DFT results

With DFT-r2SCAN, we obtain for RbRaAs (space group F-43m) a density of 4.84 g/cm³, an energy above competing phases of 39 meV/atom and a cohesive energy of 2.53 eV/atom.